Simulation summary

crystal; symmetry; theory; remark; result
rhombohedral HfNiO3; R-3, rhombohedral; r²SCAN+U; -; "frequency ω of the phonon with the highest infrared intensity 306 cm-1; integrated molar absorption coefficient of the strongest IR line 1461 km/mol per formula unit; total integrated infrared absorption intensity per unit volume 73.11 km/mol per Å³; fraction of the total IR intensity in the strongest line 35 %; highest Γ-point phonon frequency without LO–TO splitting 679 cm-1"
orthorhombic NpGd2O6; Immm, orthorhombic; r²SCAN+U; with a line 84% as strong at 299 cm⁻¹; frequency ω of the phonon with the highest infrared intensity 352 cm-1
Ni2V2O7; C2/m; r²SCAN+U; with a line 89% as strong at 774 cm⁻¹; frequency ω of the phonon with the highest infrared intensity 743 cm-1
tetragonal Mn5Zn3O8; P-4, tetragonal; r²SCAN+U; -; "frequency ω of the phonon with the highest infrared intensity 390 cm-1; integrated molar absorption coefficient of the strongest IR line 5314 km/mol per formula unit; total integrated infrared absorption intensity per unit volume 40.16 km/mol per Å³; fraction of the total IR intensity in the strongest line 65 %; highest Γ-point phonon frequency without LO–TO splitting 545 cm-1"
hexagonal VGa2Cu3O6; P63/mcm, hexagonal; r²SCAN+U; -; "frequency ω of the phonon with the highest infrared intensity 427 cm-1; integrated molar absorption coefficient of the strongest IR line 3565 km/mol per formula unit; total integrated infrared absorption intensity per unit volume 50.67 km/mol per Å³; fraction of the total IR intensity in the strongest line 53 %; highest Γ-point phonon frequency without LO–TO splitting 755 cm-1"